formula & symmetry & system & theory & remark & result \\
\hline
low quartz (SiO$_{2}$) & - & carbon dopant on an oxygen site next to interstitial potassium, net magnetization 1 μB (q = +2), 2 μB (q = +1), metastable geometry for q = +1 & DFT-r2SCAN & it has rearranged away from the named sites; a lower electronic state was found; one vibration describes it poorly; such values missed their lab check & effective vibrational quantum ħΩ at charge +2 along the generalized coordinate Q between charge states +2 and +1 43 meV; Huang–Rhys factor for lattice relaxation after the charge-state change +2 → +1, evaluated in charge state +1 200; effective vibrational quantum ħΩ at charge +1 along the generalized coordinate Q between charge states +2 and +1 21 meV; emission FWHM at 0 K for electron capture in charge state +2 0.69 eV \\
bixbyite In$_{2}$O$_{3}$ & - & magnesium dopant on an indium site next to an oxygen vacancy defect, 6-fold O-coordinated In site, mean distance 2.19 Å, total magnetic moment 1 μB for q = +2 and 0 μB for q = +1, metastable configuration for q = +1 & HISS & such values missed their lab check & effective vibrational quantum ħΩ at charge +2 along the generalized coordinate Q between charge states +2 and +1 29 meV; energy released on relaxing charge state +1 from the equilibrium geometry of charge state +2 to its own 1.57 eV; Huang–Rhys factor for lattice relaxation after the charge-state change +2 → +1, evaluated in charge state +1 39; effective vibrational quantum ħΩ at charge +1 along the generalized coordinate Q between charge states +2 and +1 37 meV; emission FWHM at 0 K for electron capture in charge state +2 0.56 eV \\
α-Al$_{2}$O$_{3}$ & - & magnesium dopant on an aluminum site next to interstitial hydrogen, N↑ − N↓ equivalent to 2 μB at q = +2 and 1 μB at q = +1 & DFT-r2SCAN & it has rearranged away from the named sites; one charge is never the lowest (negative U); one charge would lose its carrier to a band; such values missed their lab check & effective vibrational quantum ħΩ at charge +2 along the generalized coordinate Q between charge states +2 and +1 49 meV; energy released on relaxing charge state +1 from the equilibrium geometry of charge state +2 to its own 0.82 eV; Huang–Rhys factor for lattice relaxation after the charge-state change +2 → +1, evaluated in charge state +1 12; effective vibrational quantum ħΩ at charge +1 along the generalized coordinate Q between charge states +2 and +1 52 meV; emission FWHM at 0 K for electron capture in charge state +2 0.61 eV \\
A-type La$_{2}$O$_{3}$ & - & carbon dopant on a lanthanum site, net magnetization 3 μB (q = +4), 2 μB (q = +3), metastable geometry for q = +3 & DFT-HSE06 & it has rearranged away from the named sites; the same atoms are lower as another defect; the spin is unsure; such values missed their lab check & effective vibrational quantum ħΩ at charge +4 along the generalized coordinate Q between charge states +4 and +3 21 meV; energy released on relaxing charge state +3 from the equilibrium geometry of charge state +4 to its own 1.16 eV; Huang–Rhys factor for lattice relaxation after the charge-state change +4 → +3, evaluated in charge state +3 41; effective vibrational quantum ħΩ at charge +3 along the generalized coordinate Q between charge states +4 and +3 24 meV; emission FWHM at 0 K for electron capture in charge state +4 0.45 eV \\
GaN & - & phosphorus dopant on a nitrogen site next to a scandium dopant on a gallium site, N↑ − N↓ equivalent to 1 μB at q = +1 and 0 μB at q = 0 & DD-r²SCAN & the pair isn't bound at some charges; such values missed their lab check & effective vibrational quantum ħΩ at charge +1 along the generalized coordinate Q between charge states +1 and 0 34 meV; energy released on relaxing charge state 0 from the equilibrium geometry of charge state +1 to its own 0.59 eV; Huang–Rhys factor for lattice relaxation after the charge-state change +1 → 0, evaluated in charge state 0 13; effective vibrational quantum ħΩ at charge 0 along the generalized coordinate Q between charge states +1 and 0 39 meV; emission FWHM at 0 K for electron capture in charge state +1 0.42 eV \\
zinc blende ZnS & F$\bar{4}$3m, No. 216 & nitrogen dopant on a sulfur site, N↑ − N↓ equivalent to 1 μB at q = +2 and 0 μB at q = +1 & DFT-r2SCAN & it has rearranged away from the named sites; one charge would lose its carrier to a band; such values missed their lab check & effective vibrational quantum ħΩ at charge +2 along the generalized coordinate Q between charge states +2 and +1 13 meV; energy released on relaxing charge state +1 from the equilibrium geometry of charge state +2 to its own 0.95 eV; Huang–Rhys factor for lattice relaxation after the charge-state change +2 → +1, evaluated in charge state +1 38; effective vibrational quantum ħΩ at charge +1 along the generalized coordinate Q between charge states +2 and +1 24 meV; emission FWHM at 0 K for electron capture in charge state +2 0.20 eV \\
rutile SnO$_{2}$ & P4$_{2}$/mnm, No. 136 & cobalt dopant on a tin site, N↑ − N↓ equivalent to 2 μB at q = +1 and 1 μB at q = 0 & DFT-r2SCAN & the spin is unsure; one charge would lose its carrier to a band; such values missed their lab check & effective vibrational quantum ħΩ at charge +1 along the generalized coordinate Q between charge states +1 and 0 34 meV; energy released on relaxing charge state 0 from the equilibrium geometry of charge state +1 to its own 0.54 eV; Huang–Rhys factor for lattice relaxation after the charge-state change +1 → 0, evaluated in charge state 0 11; effective vibrational quantum ħΩ at charge 0 along the generalized coordinate Q between charge states +1 and 0 37 meV; emission FWHM at 0 K for electron capture in charge state +1 0.42 eV \\
monoclinic HfO2 & P21/c & La on Hf's site next to Zr on Hf's site, net spin 2 μB at charge +1 and 1 μB at charge 0 & DFT-HSE06 & such values missed their lab check & effective vibrational quantum ħΩ at charge +1 along the generalized coordinate Q between charge states +1 and 0 33 meV; energy released on relaxing charge state 0 from the equilibrium geometry of charge state +1 to its own 1.49 eV; Huang–Rhys factor for lattice relaxation after the charge-state change +1 → 0, evaluated in charge state 0 38; effective vibrational quantum ħΩ at charge 0 along the generalized coordinate Q between charge states +1 and 0 35 meV; emission FWHM at 0 K for electron capture in charge state +1 0.66 eV \\